First-principles data

rev-vdW-DF2 run on clean monoclinic HfO2(001), ordered monolayer of the phosphonic acid C6H7O3P (R-PO(OH)2 → RPO3H* + H*, R = phenyl, H* on a surface anion), 2.53 molecules/nm², 2 per cell (remark: protons moved, so the layer isn't quite the equation's product; includes a rearrangement of the surface) finished: average number of bonds formed with the substrate = 4 per molecule, average length of the bonds between the molecule's oxygen and surface hafnium = 2.24 Å
rev-vdW-DF2 run on bare Cu(111) surface, ordered monolayer of the thiol C6HF5S (R-SH → RS* + ½ H2, R = pentafluorophenyl), 2.6 molecules/nm², 1 per cell (remark: without the metal adatoms that real thiolates bind) finished: average number of bonds formed with the substrate = 2 per molecule, average length of the bonds between the molecule's sulfur and surface copper = 2.30 Å